Simulation summary

compound	space group	case	functional	remark	result
Y$_6$As$_2$SbBi$_3$	#2	neutral Sb$_\text{As}$ center, vs. pure elements, 36 atoms/cell	MACE-MPA-0 (machine-learned potential)	-	formation energy 0.73 eV
Hf$_6$Zr$_2$CN$_7$	#47	O$_\text{N}$ center (site 5 of 5), sublattice concentration 1/14	DFT-PBEsol	-	substitution energy -1.02 eV
intermetallic Co$_5$PtNi$_2$	#8	-	DFT-HSE06	-	magnetic moment 1.49 μB per atom
ordered Mg$_{0.2}$Cd$_{0.8}$O (001)	#87	6.9 Å thin film	DFT-r2SCAN	-	ionization energy 4.97 eV
yttrium silver silicide YAgSi	#62	(010) slab, 8.3 Å thin film	DFT-r2SCAN	-	work function 3.80 eV
Sr2MgAu4Si3	P-4m2	neutral Mg vacancy, 40-atom cell	DFT-PBEsol	-	density of states within about 0.4 eV of the Fermi level 0.381 states/eV per atom
Sr2MgIr4Sb3	C222	-	optB88-vdW	-	density of states within about 0.4 eV of the Fermi level 0.526 states/eV per atom
potassium gallium hydride KGaH$_2$	#63	(001) slab, 18.0 Å thin film	r2SCAN+D3(BJ)-ATM+SOC	-	ionization energy 2.77 eV
intermetallic CaGa$_2$Al	#62	-	SevenNet-0 (machine-learned potential)	-	bulk modulus 51 GPa
intermetallic BaMg$_5$Pt$_2$ (010)	#71	4.1 Å thin film	HSE12s	doubtful: it includes the strain energy of another functional's geometry	surface energy 0.76 J/m²
A15 Ta$_3$Au	-	Sc$_\text{Ta}$ center, dopant: Sc, 4.17%	DFT-r2SCAN	-	density of states within about 0.4 eV of the Fermi level 1.011 states/eV per atom
intermetallic ScFeAl$_2$	#123	neutral V$_\text{Fe}$ center, vs. pure elements, 32 atoms/cell	DFT-r2SCAN	doubtful: it relaxed to a cell whose proportions differ from the given one's by over 8%	formation energy 0.53 eV
lanthanum gold bromide La$_4$AuBr$_5$	#12	-	PET-OMat-S (machine-learned potential)	without LO-TO splitting	highest zone-center phonon 151 cm⁻¹
In4Al2N5As	Cm	Zn substituting for Al (4-fold site), 1 in 6	r2SCAN+SOC	-	density of states within about 0.4 eV of the Fermi level 0.036 states/eV per atom
intermetallic Fe$_5$Sn (100)	#12	14.3 Å thin film	HSE12s	-	density of states within about 0.2 eV of the Fermi level 0.252 states/eV per atom; spin polarisation near the Fermi level 1.87 %; largest spin moment on one atom 3.323 μB
intermetallic MoCo$_5$	#189	-	HSEsol	-	density of states within about 0.2 eV of the Fermi level 0.496 states/eV per atom; spin polarisation near the Fermi level -2.40 %; largest spin moment on one atom 1.958 μB